Computed values

Compound & System & Method & Remark & ΔE_mix vs. isostructural 2D SbGaSe2Te and 2D SbGaSe2S [meV/atom] \\
\hline
Sb3Ga3Se6Te2S & 2D sheet & PBE+D3(BJ) & doubtful: it includes the strain energy of another functional's geometry & -3.738 \\